{"compound": "a-InGaZnO (In:Ga:Zn = 1:1:4) with one O atom replaced by N", "system": "oxygen position formerly bound to four zinc atoms at 1.99, 2.03, 2.04 and 2.09 Å, Fermi level at the bottom of the conduction band, relative to half a molecule each of N2 and O2", "method": "HISS", "remark": "a learned potential made the glass; not checked against measurements, and a related check on crystals missed; a single hole may be bound too weakly; one site in one model", "formation energy in charge state 0 [eV]": 4.78}
{"compound": "clean Mo(110) surface", "system": "surface Mo atom (bonded to H and 10 Mo, and to As of the adsorbate; level with the adsorbate-free surface's top heavy atom) beside reacted AsH3 (split into As (on Mo) and 3 × H (on Mo)), at a coverage of 0.89/nm²", "method": "RPBE ΔSCF on r2SCAN+rVV10 geometries", "remark": "its lab check passed, but had no case like this; other products may be lower", "Fermi-referenced Mo 3d5/2 XPS binding energy calibrated to a single measured peak [eV]": 227.81, "molybdenum 3d5/2 core-electron binding energy shift (ΔCEBE) from the same level in the substrate [eV]": -0.09}
{"compound": "Si(100)-p(2×2) (clean, buckled dimers)", "system": "intact adsorbed NH3, at a coverage of 0.85/nm²", "method": "r2SCAN on r2SCAN+rVV10 geometries", "change in vacuum level on adsorption (after minus before) [eV]": -0.85}
{"compound": "the gas-phase reaction B(NEt2)3 → B(NHEt)(NEt2)2 + C2H4", "method": "CCSD(T)//PBE0-D3(BJ)", "remark": "not checked against measurements", "reaction enthalpy change, ΔH_rxn (298 K) [kJ mol⁻¹]": 70.3}